DFT results

TaWSSe3 [P-3m1], at 8 GPa by HISS → computed VBM–CBM gap 0.00 eV
intermetallic Ca2RuCoSn4 [#38], +1.5% equibiaxial strain in (001) by GGA-PBEsol → atomic volume 21.6 Å³/atom
Ag2ZnSiSe2Te2 [C2], +2% uniaxial strain along [100] by PET-MAD-S 1.6 (machine-learned potential) → strain energy 1.468 meV/atom, stress along the uniaxial loading direction (positive for tension) 0.892 GPa
In2GaAl5N8 [Cm] by GGA-PBEsol → static dielectric constant κ 10.0
Ti6VAl5 [P2/m] by MACE-MPA-0 (machine-learned potential) → shear modulus (VRH average) 55.51 GPa, VRH Young's modulus 145.0 GPa, ν (Hill average) 0.306, isotropic aggregate VP 6.984 km/s, polycrystalline transverse sound velocity 3.692 km/s, Debye temperature from elastic wave velocities 486.9 K
MgCdPb2O4 [Pmm2] by rev-vdW-DF2 (remark: without LO-TO splitting) → maximum zone-center phonon frequency (no LO-TO splitting) 520 1/cm
rubidium bromide RbBr [#160], constrained to the RbCl lattice by HISS → computed minimum vertical band gap 6.103 eV, harmonic mean of the directional hole effective masses 1.276 mₑ [measured: unstrained RbBr (Fm-3m): band gap = 7.7 eV (single crystal)]
ordered SnS0.2Se1.8 [#156] by r²SCAN+D3(BJ) → formation energy from the elements -0.45 eV/atom
beryllium cadmium telluride BeCd6Te7 [#146], constrained to the BeHg6Te7 lattice by HSE06 → computed minimum vertical band gap 1.801 eV
titanium thallium oxide Ti6Tl2O [#225] by SCAN → formation energy from the elements -0.78 eV/atom
Zn6Te5Se [#23] by r²SCAN → formation energy from the elements -0.44 eV/atom
Lu4FeMg3 [P4/mmm] by PET-OMat-S (machine-learned potential) → formation energy from the elements -0.03 eV/atom